{"compound": "NdPS", "space_group": "Pnma, no. 62", "system": "point defect Cl_S, Wyckoff 4c, x = 0.48, y = 0.25, z = 0.69", "method": "DD-RSH-CAM", "remark": "4f levels left out", "(+1/0) level relative to the valence band maximum [eV]": 0.76, "(+1/0) level's depth below the conduction band minimum [eV]": 0.02}
{"compound": "(001)-oriented ordered Mg0.2Cd0.8Te surface", "space_group": "I-4m2, no. 119", "system": "outermost layer half a layer of Cd, subsurface Te, Cd, Te, Cd, Te and Mg and, on the other side, outermost layer half a layer of Cd, subsurface Te, Cd, Te and Mg", "method": "r2SCAN+rVV10", "average surface energy [J/m^2]": 0.45, "average isotropic surface stress (positive = tensile) [N/m]": 0.1}